Calculated properties

compound, symmetry, case, method, remark, result
ordered Cd0.5Mg0.5Se0.5Te0.5, I2_12_12_1, -, PBEsol, without LO-TO splitting, highest-frequency Γ mode without LO–TO splitting 268 cm⁻¹
Ca2N2F, C2/c, +2% biaxial strain in the (001) plane, PET-OMat-S (machine-learned potential), -, V/N 15.5 Å³ per atom